DFT results

monolayer MoTe2 on Mo(110) | r2SCAN+rVV10 with HSE06 band edges (remark: this method failed a lab check: a barrier's change between two contacts, against spectra) | n-type SBH 0.632 eV | p-type SBH 0.744 eV